Simulation summary

α-quartz SiO2(0001) with 9.7 geminal SiOH/nm², band of the rock of CH3 bonded to Si (the highest in wavenumber of 3 such; 3 modes per cell) at the reacting site after the step O-H* + SiMe3(NMe2) → O-SiMe3* + HNMe2, lateral cell size 1.4 nm²; r²SCAN+rVV10 (remark: not checked against measurements; the product may have lower forms); IIR per cell (E ⊥ surface): 93 km/mol
H–Si(100)(2×1) with one Si–H bond per dimer atom, band of the symmetric Si-O stretch of O bonded to C and Si (the higher in wavenumber of 2 such; one mode per cell) at the reacting site after the step Si-H* + SiPh(OMe)3 → Si-SiPh(OMe)2* + MeOH, lateral cell size 1.2 nm²; r²SCAN+rVV10 (remark: not checked against measurements; the product may have lower forms); IIR per cell (E ⊥ surface): 2.7 km/mol
β-phase Si3N4 (10-10) surface with areal densities of 4.5 NH2/nm² and 4.5 NH/nm², band of the antisymmetric N-H stretch of weakly hydrogen-bonded NH2 bonded to Si (one mode per cell) at the reacting site after the step N-H* + HfCl4 → N-HfCl3* + HCl, lateral cell size 1.3 nm²; DFT (PBEsol) (remark: not checked against measurements; the product may have lower forms); IIR per cell (E ⊥ surface): 0.0 km/mol
Ru(0001), with a quarter layer of O in hcp hollows (2×2), band of the antisymmetric Pt-C stretch of CH3 bonded to Pt (one mode per cell) at the reacting site after the step Pt(MeCp)Me3 → Pt(MeCp)Me2* + Me*, 1.0 nm² cell; rev-vdW-DF2 (remark: not checked against measurements; the product may have lower forms); IIR per cell (E ⊥ surface): 0.1 km/mol